{"compound": "thermal atomic layer deposition of Mo on Mo(111) from MoF6 and H2, with MoF6 dosed first", "system": "doses: 10 Pa for 2 s then 100 Pa for 10 s, with 5 s purges", "method": "a mean-field microkinetic model on RPBE//rev-vdW-DF2 (worse than guessing on published processes)", "remark": "this model missed its lab check; saturation is unsure, as dense layers rebuild the surface; etching; that may be false, as this functional puts deposition too far uphill", "net Mo growth per cycle at 100 °C [atoms/nm²]": -3.6, "net Mo growth per cycle at 200 °C [atoms/nm²]": -220, "net Mo growth per cycle at 300 °C [atoms/nm²]": -130, "net Mo growth per cycle at 400 °C [atoms/nm²]": -420}